Cu2CdSnTe3S (space group Cm) by r2SCAN => mean atomic volume 27.7 Å^3/atom
ordered In0.5Ga0.5N (space group I-42d) by r²SCAN+rVV10 => mean atomic volume 13.2 Å^3/atom